Within HISS, a complex of a sulfur-for-oxygen substitution and a zirconium-for-silicon substitution (S_O–Zr_Si) in α-quartz SiO2 in P3221 (total magnetic moment 0 μB for q = +2 and 1 μB for q = +1, metastable configuration at q = +1) (remark: it has rearranged away from the named sites; a lower electronic state was found; such values missed their lab check) is found to have a vertical luminescence energy for conduction-band electron capture, initial defect charge +2 of 2.88 eV and a vertical valence-band-to-defect transition energy, initial charge +2 of 6.09 eV.